Computed values

Task: estimate the r2SCAN result for the (10-10) surface of TiTaAl (space group P63/mmc) (3.9 Å film).
Answer: ⟨dNN⟩ 2.636 angstrom, slab thickness d between the centres of the outermost atoms 2.745 angstrom and minimum interatomic distance 2.590 angstrom

Task: estimate the rMS-RPBEl result for Zr5Ge3N (space group P6_3/mcm, #193).
Answer: D(E) averaged from about 0.4 eV below to about 0.4 eV above EF 0.448 states/eV per atom

Task: estimate the PBEsol result for Sc substituting for Nb (14-fold site) in Nb4W2Mo3 (space group P-3m1) (1 in 16) (remark: doubtful: the average over energy may be far from the value at the Fermi level itself, and can even change the other way).
Answer: D(E) averaged from about 0.4 eV below to about 0.4 eV above EF 0.655 states/eV per atom

Q: What does r2SCAN give for Pb4S3Se (space group Pmmn)?
A: The volume per atom is 27.4 Å³/atom.

Task: estimate the HSE06 result for Fe2CaSi2 (space group I4/mmm, #139).
Answer: D(E) averaged from about 0.4 eV below to about 0.4 eV above EF 0.419 states/eV per atom, spin polarization around the Fermi energy -6.47 % and largest local magnetic moment (spin contribution) 2.774 μ_B

Task: estimate the r2SCAN result for substitutional indium in gold (1 in 27).
Answer: unit cell dimension a 4.134 angstrom, avg. dopant–NN distance (12 neighbors) 2.924 angstrom and change in average atomic volume 0.545 %

Task: estimate the HSE06 result for a (010) slab of Bi2PdCs2 (space group Cmcm, #63) (7.6 Å film).
Answer: ⟨dNN⟩ 3.119 angstrom, slab thickness d between the centres of the outermost atoms 5.864 angstrom and minimum interatomic distance 2.772 angstrom

Task: estimate the optB88-vdW result for an antimony-on-titanium substitution in SnTiS2Se2 (space group Imm2, #44) (1 in 6).
Answer: D(E) averaged from about 0.4 eV below to about 0.4 eV above EF 0.290 states/eV per atom

Q: What does r2SCAN give for a zinc-on-germanium substitution in A15 niobium-germanium (space group Pm-3n, #223) (1 in 8)?
A: The D(E) averaged from about 0.4 eV below to about 0.4 eV above EF is 1.071 states/eV per atom.

Task: estimate the PBEsol result for a (100) film of NiHfAs2 (about 10 Å thick (on the ordered crystal's own axes), with Bi for the outermost As).
Answer: ⟨dNN⟩ 2.555 angstrom, distance between the outermost atomic planes 9.216 angstrom and distance from a substituent to the closest unsubstituted atom of the slab 2.522 angstrom

Q: What does PBEsol give for a neutral tantalum-on-copper antisite in Cu2Pt9Ta (space group P4/mmm, #123) (24-atom cell, from the pure elements)?
A: The formation enthalpy is -2.93 eV.

Q: What does TASK give for a neutral H vacancy (site 1 of 2) in Li3H3N2 (space group Pm) (32-atom cell)?
A: The total spin moment per cell is 1 μ_B and the largest local magnetic moment (spin contribution) is 0.590 μ_B.

Q: What does r²SCAN+SOC give for Mo substituting for Nb in Hf4NbC5 (space group I4/m) (1 in 4)?
A: The D(E) averaged from about 0.4 eV below to about 0.4 eV above EF is 0.229 states/eV per atom.

Q: What does rVV10 give for a 2D sheet of ZrHf2S2Se4?
A: The electron affinity is 5.13 eV.

In experiments on LiI (Fm-3m), the electron affinity is 1.4 eV.
Task: estimate the LDA result for the (110) surface of LiI (space group Fm-3m) (6.3 Å film).
Answer: electron affinity 2.64 eV

Q: What does r2SCAN give for neutral interstitial antimony in Sn3Sb4 (space group P-43m, #215) (28-atom cell)?
A: The largest displacement of a host atom is 0.340 angstrom.

Q: What does PBEsol give for AgBa5 (space group P4/mmm, #123)?
A: The min. optical phonon freq. at Γ (imag. as negative) is 24.33 1/cm.

Task: estimate the r2SCAN result for an oxygen-on-chlorine substitution in AgScFr2Cl6 (space group I4/mmm, #139) (1 in 18).
Answer: unit cell dimension a 7.449 angstrom, c 10.24 angstrom, avg. dopant–NN distance (2 neighbors) 1.972 angstrom and change in average atomic volume -2.962 %

Q: What does r²SCAN+D4 give for a neutral interstitial nitrogen atom in ZnMg3Ca2 (space group P6_3/mmc, #194) (36-atom cell)?
A: The D(E) averaged from about 0.4 eV below to about 0.4 eV above EF is 0.530 states/eV per atom.

Q: What does r²SCAN+rVV10 give for a (001) slab of CoNbSi (space group P4/nmm, #129) (6.2 Å film) (remark: doubtful: it includes the strain energy of another functional's geometry)?
A: The E_surf is 2.74 J m⁻².

Q: What does HSE06 give for a silver-on-niobium substitution in rhombohedral potassium niobate (space group R3m, #160) (1 in 7)?
A: The calculated widest band gap in the vicinity of the Fermi level is 1.957 eV and the calculated energy separation between the highest filled and lowest empty states is 1.425 eV.

In the lab, undoped GaS (P63/mmc) shows a band gap of 2.5 eV.
Task: estimate the DD-r²SCANH result for a rhenium-on-gallium substitution in hexagonal gallium(II) sulfide (1 in 16) (remark: doubtful: the moment doesn't fit the electron count, so bands are partly filled on this k-mesh).
Answer: calculated widest band gap in the vicinity of the Fermi level 0.517 eV, calculated energy separation between the highest filled and lowest empty states 0.000 eV, total spin moment per cell 1.5 μ_B and largest local magnetic moment (spin contribution) 1.187 μ_B

Q: What does PBEsol give for Ag2C2N2TeS (space group Pmn2_1, #31)?
A: The E_f is 0.36 eV per atom.

Task: estimate the HSE06 result for Pb substituting for Al (8-fold site) in RuRh2Al3 (space group P4/mmm) (1 in 12).
Answer: substitution energy E_sub 3.52 eV

Q: What does SCAN+rVV10 give for P substituting for Se in Cd2ZnSeTe2 (space group Cm) (1 in 6) (remark: doubtful: it includes the strain energy of another functional's geometry)?
A: The substitution energy E_sub is 1.83 eV.

Q: What does MS-PBEl give for AlIn2CoIr2Ti3 (space group Amm2, #38) (remark: doubtful: it includes the strain energy of another functional's geometry)?
A: The E_f is -0.59 eV per atom.

Q: What does PBEsol give for a neutral hydrogen vacancy (12-fold site) in CdBa2H6 (space group I4/mmm, #139) (45-atom cell)?
A: The total spin moment per cell is 0.984 μ_B and the largest local magnetic moment (spin contribution) is 0.029 μ_B.

Task: estimate the HSE06 result for a (100) slab of In8Ag (space group I4/mmm, #139) (4.9 Å film) (remark: doubtful).
Answer: D(E) averaged from about 0.2 eV below to about 0.2 eV above EF 0.675 states/eV per atom

Task: estimate the PBEsol result for a neutral Cl interstitial in KTcCl3 (space group Cc) (40-atom cell, from the pure elements).
Answer: formation enthalpy -0.80 eV

Q: What does BLYP give for a neutral titanium-on-nickel antisite (site 1 of 4) in Ni4MoTi3Si4 (space group Pm, #6) (24-atom cell)?
A: The D(E) averaged from about 0.4 eV below to about 0.4 eV above EF is 0.670 states/eV per atom.

Q: What does LDA give for TiHf2Se6 (space group C2/m, #12)?
A: The D(E) averaged from about 0.4 eV below to about 0.4 eV above EF is 0.242 states/eV per atom.

Q: What does GAM give for ZrHf2Mn2S8 (space group C2, #5)?
A: The magnetization M is 0.77 μ_B/atom.